DFT results

[DFT (r2SCAN)] stannite Cu2HgSiTe4 (I-42m), C substituting for Si, 1 in 4: substitution energy = 3.51 eV
[DFT (PBEsol)] S4Se4Sn3Zr (#12), Br replacing S (next to 2 Sn and 1 Zr), 1 in 8: substitution energy = -0.73 eV
[BEEF-vdW] intermetallic Sr2Zn3InAl4 (#21), Ga replacing Zn (4-fold site), 1 in 9 (remark: doubtful: it includes the strain energy of another functional's geometry): substitution energy = -0.12 eV
[r2SCAN+D3(BJ)] Ba3ZrRu2O9 (P63/mmc), Sb substituting for Ru, 1 in 4: substitution energy = -1.18 eV